First-principles data

| compound | space group | case | functional | remark | surface formation energy [J/m^2] |
|---|---|---|---|---|---|
| Cd7Cu16MnS32Si8 | Cm | (11-1) surface plane | r2SCAN | - | 0.6 |
| PtZn5Zr | P4/mmm | (312) surface plane | r2SCAN | - | 1.5 |
| BiO6Y3 | R-3 | (0001) surface plane | r2SCAN | - | 0.9 |
| PtSnTe | P213 | (201) surface plane | r2SCAN | - | 0.8 |
| Gd4PbSb2 | I-42d | (301) surface | r2SCAN+rVV10 | - | 1.1 |
| CsS4SiTm | P212121 | (001) surface plane | r2SCAN | - | 0.2 |
| La3Si3Zn | Cmcm | (130) surface plane | r2SCAN | - | 0.9 |
| NiSmZn2 | Cmcm | (170) surface plane, spin polarisation off | r2SCAN | - | 1.3 |
| ErFe2Si2 | I4/mmm | (116) surface plane | r2SCAN | - | 1.9 |
| W2B | I4/mcm | (101) surface | PBEsol | - | 3.7 |
| B3Rh7 | P63mc | (11-20) surface plane | r2SCAN | - | 2.3 |
| Bi12In3WO28 | P1 | (010) surface | r2SCAN | - | 0.6 |
| In18Mo2ReO36 | P-3 | (0001) surface | r2SCAN | - | 0.7 |
| C4F12P2 | P-1 | (12-2) surface plane | r2SCAN+rVV10 | - | 0.1 |
| Ag2GeHgS2Te2 | C2 | (100) surface plane | r2SCAN | may be polar | 0.6 |
| Ga2Ni6Y3 | Im-3m | (100) surface plane, spin polarisation off | r2SCAN | - | 1.6 |